Calculations on substitutional N on an O site near the amorphous Al2O3/amorphous InGaZn4O7 interface (0.3 Å into the amorphous Al2O3 from interface 1, at a site bonded to 1 Al + 1 Ga + 2 Zn) with TASK (remark: one site in one model; the glass itself may hold the carrier; includes a wider rearrangement of the stack; not converged with the cell's size; the same calculation in HSE06 missed its lab check) yield an ε(+4/+2) − E_VBM, a-InGaZn4O7 of 0.08 eV and an ε(+2/+1) − E_VBM, a-InGaZn4O7 of 0.28 eV.